Computed values

Within HSE06, LaAu₄In₂ (No. 139) is found to have a D(E) averaged from about 0.2 eV below to about 0.2 eV above EF of 0.273 states/eV per atom.
Within r2SCAN, YGa₂ (No. 63) (on the lattice of YSn2) is found to have an average nearest-neighbor distance ⟨dNN⟩ of 2.985 Å and an average Ga-site bond length (12 nearest neighbors) of 3.446 Å.
NaRhS₂ (No. 164) was studied in HSE06, where its mean atomic volume equals 18 A^3/atom.
Within HSE06+D3(BJ), Cd₂TeCl₂ (No. 164) is found to have an E_form of -0.8 eV per atom.
Hf₃Pt (No. 223) was studied in r2SCAN, where its D(E) averaged from about 0.2 eV below to about 0.2 eV above EF equals 1.067 states/eV per atom, its GH equals 35.11 GPa, its Young's modulus E in the Hill approximation equals 97.84 GPa, its elastic constant C11 equals 245.1 GPa, its elastic constant C12 equals 106.7 GPa and its elastic constant C44 equals 21.48 GPa.
LiVC₂O₆ (No. 148) was studied in RPA@r2SCAN, where its E_form equals -1.9 eV per atom.
Within PBEsol, Ga₂Al₅Sb₇ (No. 160) is found to have an electron band mass of 0.09 m₀.
AgAlS₂O₈ (No. 12) was studied in r2SCAN (remark: doubtful), where its hole conductivity effective mass (directional harmonic mean) equals 3.794 m₀.